First-principles data

SiSn (Imm2, orthorhombic), -1.2% (001) biaxial strain
functional: PBEsol
maximum distance from Sn to its first-shell neighbors: 2.753 Å
relative change in the (001) interplanar spacing: 1.028 %

Sn2GeSiO8 (Cmmm, orthorhombic), +1.5% (001) biaxial strain
functional: PBE
maximum distance from Sn to its first-shell neighbors: 2.148 Å
relative change in the (001) interplanar spacing: -0.929 %

SnVO4 (Cmmm, orthorhombic)
functional: PBEsol
maximum distance from Sn to its first-shell neighbors: 2.065 Å

Sn6S5Se (Amm2, orthorhombic), -3% (001) biaxial strain
functional: rev-vdW-DF2
maximum distance from Sn to its first-shell neighbors: 2.912 Å
relative change in the (001) interplanar spacing: 1.727 %

Sn2NiCu3Ag2 (Pm, monoclinic), +1.5% (100) biaxial strain
functional: PBE
maximum distance from Sn to its first-shell neighbors: 3.189 Å
relative change in the (100) interplanar spacing: -1.871 %

SnGeSi2O8 (Cmm2, orthorhombic), +1.6% (100) biaxial strain
functional: PBEsol
maximum distance from Sn to its first-shell neighbors: 2.059 Å
relative change in the (100) interplanar spacing: -0.615 %

Sn3Ge4Si3 (Cm), +0.8% biaxial strain in the (100) plane
functional: PBE
maximum distance from Sn to its first-shell neighbors: 2.696 Å
relative change in the (100) interplanar spacing: -0.409 %

SnSi11 (C222, orthorhombic), -0.8% (001) biaxial strain
functional: r2SCAN
maximum distance from Sn to its first-shell neighbors: 2.833 Å
relative change in the (001) interplanar spacing: 0.381 %

SnTiS4 (Imma, orthorhombic), uniaxial strain ∥ [001]: -1%
functional: PBE
maximum distance from Sn to its first-shell neighbors: 2.624 Å
mean ε_trans: 0.297 %

Sn4SSeTe2 (P2/m, monoclinic), +1.5% (001) biaxial strain
functional: PBE
maximum distance from Sn to its first-shell neighbors: 3.215 Å
relative change in the (001) interplanar spacing: -1.527 %

Zn2SnCuO4 (C2/m, monoclinic), -0.75% (001) biaxial strain
functional: PBE
maximum distance from Sn to its first-shell neighbors: 2.130 Å
relative change in the (001) interplanar spacing: 0.559 %

SnZn4GeSi2N8 (P1, triclinic), uniaxial strain ∥ [100]: -1%
functional: PBE
maximum distance from Sn to its first-shell neighbors: 2.071 Å
mean ε_trans: 0.218 %

SnGeO4 (Pmn2_1, orthorhombic), uniaxial strain ∥ [100]: +1%
functional: PBEsol
maximum distance from Sn to its first-shell neighbors: 2.075 Å
mean ε_trans: -0.341 %

Cu2SnS3 (Cc), -0.8% biaxial strain in the (100) plane
functional: PBEsol
maximum distance from Sn to its first-shell neighbors: 2.509 Å
relative change in the (100) interplanar spacing: 0.631 %

GeSi3C3Sn (C2, monoclinic), +1.5% (001) biaxial strain
functional: PBEsol
maximum distance from Sn to its first-shell neighbors: 2.500 Å
relative change in the (001) interplanar spacing: -0.953 %

Sn5Ge3 (Cm), +1% uniaxial strain along [010]
functional: r2SCAN
maximum distance from Sn to its first-shell neighbors: 2.840 Å
mean ε_trans: -0.224 %